At the ωB97M-V/SMD//B3LYP-D4 level, aqueous Si-Ge scission with F⁻ as the etching species (Si(GeH<sub>3</sub>)(OH)<sub>2</sub>-GeH<sub>3</sub> cluster for SiGe) (no further explicit waters, etchant at 1 mol/L, associative path) (remark: this method missed its lab check; with so few waters the separated reactants lie too high, so the etchant seems too reactive) shows an electronic energy of the product complex relative to the separated reactants of -145.7 kJ/mol.
At the ωB97M-V/SMD//B3LYP-D4 level, aqueous-phase silicon–nitrogen bond hydrolysis assisted by NH<sub>3</sub> in silicon nitride modeled as the SiH(OH)<sub>2</sub>-NHSiH<sub>3</sub> cluster (3 further explicit waters, etchant at 1 mol/L, associative path) (remark: this method missed its lab check) shows an electronic energy of the product complex relative to the separated reactants of -73.8 kJ/mol.
At the ωB97M-V/SMD//B3LYP-D4 level, the breaking of the Sn-O bond in a cluster model of SnO<sub>2</sub>, Sn(OH)<sub>3</sub>-OSn(OH)<sub>3</sub>, on reaction with HF<sub>2</sub>⁻ in the aqueous phase (3 further explicit waters, etchant at 1 mol/L, a path on which the metal first binds the new group) (remark: this method missed its lab check; includes the metal's uptake of water; the metal may hold too few waters; forms with a further bridge, which can be much lower, were left out) shows an electronic energy of the product complex relative to the separated reactants of -215.5 kJ/mol.